Computed values

Task: estimate the RPBE on r²SCAN geometries result for the recoil ejection of H from the surface of initially bare Ge(100), with buckled dimers (p(2×2)), then modified (added HF: 1.6 per nm²) (kick along the outward normal to the H atom, which has 1 H-Ge bond to the surface and lies 0.15 Å below the highest atom, 1.28 nm² cell at 0 K) (remark: the same calculation in r2SCAN missed its lab check on differences between elements' cohesive energies).
Answer: E<sub>removal</sub> (neutral H to infinite separation, unrelaxed) 2.91 eV

Task: estimate the rev-vdW-DF2//r²SCAN+rVV10 result for the etch step *RuO + *F → RuOF(g) (the Ru is an adatom, and takes F from the terrace) on Ru(10-10) bearing 1.1 terrace F per nm² (simulation cell with a 0.92 nm² cross-section parallel to the surface) (remark: not checked against measurements; its electronic state is in doubt; r2SCAN+rVV10's magnetism here may be an artefact).
Answer: ΔE<sub>r</sub> to the lowest-energy adsorbed product found -0.36 eV